DFT results

Task: estimate the HSE06 result for the barium calcium magnesium bromide BaCaMgBr6 (P-31c).
Answer: calculated Eg 5.7 eV

Q: What does r2SCAN give for Sc4HfAg3 intermetallic (P4/mmm)?
A: The bare conduction-electron plasma energy Ep is 3.77 eV, the minimum principal-axis bare plasma energy ħω_p,min is 2.35 eV, the lowest plasmon energy ħω_pl is 11.82 eV, the negative of the ratio of the real to the imaginary part of the permittivity at 633 nm is 0.44, the fraction of incident sunlight absorbed by an opaque specimen is 41 % and the luminous transmittance of a 10 nm thick film is 43 %.

Task: estimate the r2SCAN result for TaV4Mo intermetallic (F-43m).
Answer: modulus of rigidity 83.4 GPa, E 222 GPa, Poisson's ratio ν 0.33, ρ 9.16 g/cm3, bulk modulus −V(∂P/∂V) 222 GPa and AU 0.00

Q: What does r2SCAN give for Sc2FeRu2Rh3B2 (Pbam)?
A: The shortest Ru–B bond length is 2.14 Å, the shortest Rh–B bond length is 2.20 Å, the shortest Fe–Ru bond length is 2.59 Å and the shortest Sc–B bond length is 2.60 Å.

Q: What does r2SCAN give for YPd4Al8 intermetallic (I4/mmm)?
A: The zz component of the Y electric-field-gradient tensor in its principal axis system is 1.78 ×10²¹ V/m² and the EFG asymmetry (Y) is 0.00.

Q: What does HSE06 give for strontium hexafluorophosphate (Sr(PF6)2) (P-4m2)?
A: The calculated Eg is 10.2 eV.

Q: What does r2SCAN give for Ta2MoZn intermetallic (P4/mmm)?
A: The real part of the relative permittivity at 633 nm is 3.9 and the absorptive part ε2 of the complex permittivity for 633 nm light is 30.

Q: What does r2SCAN give for Y3Mg3Pd2Au intermetallic (P-62m)?
A: The density of states at the Fermi energy including spin-orbit interaction is 0.81 per eV per atom.

Task: estimate the r2SCAN result for RhAsS (Pmn21).
Answer: zz component of the Rh electric-field-gradient tensor in its principal axis system 1.82 ×10²¹ V/m², EFG asymmetry (Rh) 0.54, zz component of the As electric-field-gradient tensor in its principal axis system 24.3 ×10²¹ V/m², EFG asymmetry (As) 0.10, As quadrupolar coupling magnitude 183 MHz and maximum arsenic nuclear quadrupole resonance (NQR) frequency 91.6 MHz

Task: estimate the r²SCAN+rVV10 result for Np(PO4)F2 (Pmmn).
Answer: volume magnetization μ0M 0.17 T

Task: estimate the r2SCAN result for Ba8PdPtAg2 intermetallic (P2/m).
Answer: maximum ρλ over the transport axes 61.2 ×10⁻¹⁶ Ω m²

Task: estimate the r2SCAN result for Pd2RuF8 (C2/m).
Answer: conduction-band effective mass 34.00 m_e